Calculated properties

At the r²SCAN+rVV10 level, fcc Pd(110)/orthorhombic Ca₂SnO₄(101) shows a smallest cross-interface atomic separation of 2.03 Å and an interfacial dipole of 1.49 eV.
At the r²SCAN+rVV10 level, orthorhombic Y₃Ge₅(001)/cubic BaZrO₃(100) shows a smallest cross-interface atomic separation of 2.02 Å and an interfacial dipole of 1.42 eV.